DFT results

compound, space group, case, method, work function Φ [eV]
Ag1 Ir1 La2 (11-20), "R-3m, rhombohedral", 6.3 Å film, DFT-PBEsol, 3.11
Mg2 Pd3 Pt1 (100), "Cmmm, orthorhombic", 8.0 Å film, DFT (r2SCAN), 4.33
Ag1 Ga1 Zn1 (11-20), "P3m1, trigonal", 8.8 Å film, OFR2, 4.25
Y4PdCu2Zn, R-3m, "(11-20) surface, 4.9 Å film", DFT (r2SCAN), 3.16